When Sc$_5$As$_3$Se$_2$ in P-3m1 is calculated with DFT (r2SCAN), the compression modulus is 89 GPa. We ran r2SCAN+rVV10 on SbSiTe3 in R-3 and found that its compression modulus is 25 GPa. We ran DFT (r2SCAN) on Co$_2$VN$_3$ in Imm2 and found that its compression modulus is 158 GPa. When LiSrCaMg$_2$AlN$_4$ in C2/m is calculated with DFT (r2SCAN), the compression modulus is 108 GPa. When Cs$_2$PtSn$_3$ in P-62m is calculated with r2SCAN+rVV10, the compression modulus is 19 GPa. When TiSn$_4$O$_6$ in P-42$_1$c is calculated with DFT (r2SCAN), the compression modulus is 33 GPa. When manganese disilicide in C2/m is calculated with DFT (r2SCAN), the compression modulus is 205 GPa. When NaCuIn$_2$S$_4$ in I-42m is calculated with DFT (PBEsol), the compression modulus is 56 GPa.